Computed values

We ran r2SCAN+D3(BJ) on 3R-molybdenum diselenide (+0.5% strain applied along the [1-100] axis) and found that its strain energy is 0.269 meV per atom and its longitudinal stress in uniaxial tension (+) or compression (−) is 0.844 GPa.